First-principles data

[WC] BiInSe3(100) surface (space group Pnma), film thickness 4.9 Å (remark: doubtful: it includes the strain energy of another functional's geometry): surface energy γ = 0.22 J/m²
[PBEsol] Y12In3Al (space group P4/mmm), Zn substituting for In (site 2 of 2), 1 in 6: electronic DOS in a window of about ±0.4 eV centered on the Fermi energy = 1.165 states/eV per atom
[PBEsol] WCo3(100) surface (space group I4/mmm), film thickness 5.3 Å: nearest-neighbor distance averaged over all atoms = 2.448 Å, z_max − z_min of the slab's atomic positions = 3.580 Å, shortest interatomic distance = 2.413 Å
[PBEsol] TiCoSi4 (space group R-3m) (remark: without LO-TO splitting): highest Γ-point phonon frequency = 441 cm-1
[HSE06] LaScTl2Se4 (space group P2/m), Hf-for-Sc substitution (HfSc), 1/4 substitution: calculated max. energy gap near EF = 1.370 eV, calculated HOMO-LUMO energy gap ΔEHL = 0.000 eV
[r²SCAN+D3(BJ)] Pt12PdIn3 (space group P4/mmm), Cd-for-In substitution (CdIn) (site 1 of 2), 1/6 substitution (remark: doubtful: it includes the strain energy of another functional's geometry): substitutional energy = 0.77 eV
[SCAN] AgGaP2Se6 (space group P-31c), 2D sheet, layer count 2: ionization potential = 5.65 eV
[r2SCAN] YH2Cl(11-20) surface (space group P6/mmm), film thickness 11.4 Å: ionization potential = 5.01 eV
[LDA] InGa2TeSe2 (space group Cm): calculated Eg = 0.31 eV
[rVV10] CaGe2P2 (space group R-3m), 2D sheet, layer number N = 1: calculated Eg = 1.02 eV
[PBEsol] KLiCu2Cl4 (space group I222), (001) surface, 12.0 Å film: ionization potential = 5.34 eV
[r2SCAN] TaIrAl(10-10) surface (space group P-62m), film thickness 19.3 Å: vacuum work function = 4.54 eV
[HSE06] Al5Sb3Se3 (space group Pmm2), Si-for-Al substitution (SiAl) (next to 3 Sb and 1 Se), 3.33% Si doping: calculated max. energy gap near EF = 1.419 eV, calculated HOMO-LUMO energy gap ΔEHL = 0.000 eV
[HSE06] Mg2La2Sb2N (space group I4/mmm), neutral interstitial La (La(i)), supercell of 35 atoms: electronic DOS in a window of about ±0.4 eV centered on the Fermi energy = 0.328 states/eV per atom
[PBEsol] germanium ditelluride (GeTe2), thin (001)-oriented layer, film thickness ~12 Å: CBM depth below vacuum = 4.88 eV
[HSE06] Zr3PtCu2Al3(10-10) surface (space group P-62m), film thickness 22.7 Å: calculated Eg = 0.00 eV